Calculated properties

| Formula | Symmetry | Functional | Average electron effective mass [m_0] |
|---|---|---|---|
| tetragonal zinc orthosilicate | I4̄2m, #121 | r2SCAN | 0.37 |